Simulation summary

Task: estimate the r2SCAN+rVV10 result for Cs2BeI4 [No. 62].
Answer: density 4.35 g/cm³, energy above competing phases -12 meV/atom and cohesive energy 2.96 eV/atom

Task: estimate the r2SCAN+rVV10 result for the (102) surface of Sr2NbO4 [No. 139].
Answer: work function 2.78 eV

Task: estimate the r2SCAN+rVV10 result for SnGeClF3 [No. 198].
Answer: density 4.22 g/cm³, energy above competing phases 15 meV/atom and cohesive energy 3.96 eV/atom

Q: What does HSE06 with spin-orbit coupling where it matters, at 300 K give for MgCdZn2Be4Te8 [P1]?
A: The density-of-states mass of the holes in HSE06 is 0.47 mₑ.